| Formula | System | Functional | Remark | ε_vert(+1→0) − E_VBM [eV] | E_CBM − ε_vert(+1→0) [eV] | ε_vert(0→-1) − E_VBM [eV] | E_CBM − ε_vert(0→-1) [eV] |
|---|---|---|---|---|---|---|---|
| Hf33.33O66.67 glass | interstitial Cl atom, averaged over sites | HSE06 | this method missed its lab check; a learned potential made the glass | 5.38 | 0.24 | 2.86 | 2.73 |